According to GGA-PBEsol, AgCuInGaSe₄ (space group I-4, #82) has a computed Eg of 0.00 eV.
At the HSE level, Mn4Ir3PtSn4 (space group P-43m) (spins up-up-down-down) shows a computed Eg of 0.00 eV.
According to HSE, LaScAg₂Cd₂As₄ (space group P3m1, #156) (on the lattice of LaScAg2Cd2P4) has a computed Eg of 0.83 eV.
At the HSE level, KCN (space group R3m, #160) (at 5 GPa) shows a computed Eg of 6.37 eV.